PBEsol+DMFT gives the neutral W self-interstitial in MnWO4 in Cmcm (36-atom supercell) (remark: not the ground state) a largest lasting moment of a d shell in the paramagnet of 4.808 μB and a largest instantaneous moment of a d shell of 4.829 μB.
HSE06 hybrid DFT predicts that the (001) tetragonal scheelite LuNbO4 surface (t_film = 8.1 Å) has a calculated smallest direct gap of 5.437 eV.
GAM gives a (110) film of ScPt (about 14 Å thick, with Pd for the outermost Pt) a density of states within about 0.2 eV of the Fermi level of 0.721 states/eV per atom.
mBEEF gives the (101) TiNb2Ga2 surface in P4/mbm (t_film = 12.4 Å) (remark: doubtful: it includes the strain energy of another functional's geometry) a surface energy of 2.30 J/m².
r2SCAN meta-GGA gives Mn3Co4Al in I4/mmm a density of states within about 0.4 eV of the Fermi level of 0.700 states/eV per atom, a spin polarisation near the Fermi level of 53.47 % and a largest spin moment on one atom of 3.071 μB.
DFT (PBEsol) gives a neutral Cu-on-Sc antisite in Sc2ZrCoCu2Al3 in Amm2 (36-atom host supercell, chemical potentials taken from the elemental phases) a defect formation energy of 1.77 eV.
HSE06 hybrid DFT gives Ge2BiSbSe5 in Cm a calculated band gap of 0.58 eV.
r2SCAN meta-GGA predicts that the neutral Si vacancy in LaCu2GeSi in I4mm (25-atom supercell) has a density of states within about 0.4 eV of the Fermi level of 0.322 states/eV per atom.
MACE-MPA-0 (machine-learned potential) predicts that the (010) Sr2LuNbO6 surface in P21/c (t_film = 11.6 Å) has a surface energy of 1.10 J/m².
HSE06 hybrid DFT predicts that a neutral Ti vacancy (site 1 of 3) in TiWCN in P3 (36-atom cell) has a density of states within about 0.4 eV of the Fermi level of 0.252 states/eV per atom.
DFT (PBEsol) gives Cs8S2TeSe in C2/m (remark: doubtful: it relaxed to a cell whose proportions differ from the given one's by over 8%) a mean electron mass of 0.33 electron masses.
BEEF-vdW gives the (10-11) surface of Y4SeS2 in R-3m (6.6 Å film) a density of states within about 0.2 eV of the Fermi level of 0.970 states/eV per atom.